First-principles data

| Crystal | Symmetry | Functional | Result |
|---|---|---|---|
| TiW₂ | I4/mmm | DFT-PBEsol | electron-phonon-coupling-weighted log-average phonon energy 15.3 meV; intrinsic London penetration depth 38 nm; superconducting coherence length in the clean limit 255 nm; Fermi-surface variation of the superconducting energy gap Δ 99 %; electron–phonon coupling constant times mean square phonon energy 226 meV² |
| CuHg₄ | Im3̄m | DFT-PBEsol | electron-phonon-coupling-weighted log-average phonon energy 4.1 meV; intrinsic London penetration depth 37 nm; superconducting coherence length in the clean limit 292 nm; Fermi-surface variation of the superconducting energy gap Δ 36 %; electron–phonon coupling constant times mean square phonon energy 36 meV² |
| BaPd | Cmcm | DFT-PBEsol | electron-phonon-coupling-weighted log-average phonon energy 7.5 meV; electron–phonon coupling constant times mean square phonon energy 7 meV² |
| La₂YGa₂ | P4/mbm | DFT-PBEsol | electron-phonon-coupling-weighted log-average phonon energy 9.2 meV; intrinsic London penetration depth 90 nm; superconducting coherence length in the clean limit 79 nm; Fermi-surface variation of the superconducting energy gap Δ 18 %; electron–phonon coupling constant times mean square phonon energy 80 meV² |
| La₂Ga₂Te | P6₃/mmc | DFT-PBEsol | electron-phonon-coupling-weighted log-average phonon energy 13.8 meV; electron–phonon coupling constant times mean square phonon energy 34 meV² |
| Pt₄Ag₄Hg | I4/mmm | DFT-PBEsol | electron-phonon-coupling-weighted log-average phonon energy 11.6 meV; electron–phonon coupling constant times mean square phonon energy 23 meV² |
| CuAu-type ZrHg | - | DFT-PBEsol | electron-phonon-coupling-weighted log-average phonon energy 11.5 meV; intrinsic London penetration depth 42 nm; superconducting coherence length in the clean limit 693 nm; electron–phonon coupling constant times mean square phonon energy 98 meV²; Jd (clean limit) 8 MA/cm² |
| LaTh₂ | P3̄m1 | DFT-PBEsol | electron-phonon-coupling-weighted log-average phonon energy 8.1 meV; intrinsic London penetration depth 44 nm; superconducting coherence length in the clean limit 55 nm; Fermi-surface variation of the superconducting energy gap Δ 37 %; electron–phonon coupling constant times mean square phonon energy 80 meV² |